NbWS2Se2 in P-6m2, neutral S monovacancy (VS), pure-element reservoirs, 24-atom supercell by PBE+D3(BJ) => defect formation energy 3.96 eV
ferroelectric LiTaO3 in R3c, (11-20) surface, 7.8 Å film by PBE => mean distance to the nearest neighbour 1.906 Å, distance between the film's outermost nuclei 7.960 Å, shortest distance between two atoms 1.796 Å
Sc2Ge2Se5 in P-3m1, atomically thin sheet, thickness 1 layer by rVV10 => mean distance to the nearest neighbour 2.755 Å, height between the outermost atoms 12.98 Å, lattice constant a 3.971 Å
SnHfO3 in R-3 by r²SCAN+rVV10 => volume 16.9 Å³/atom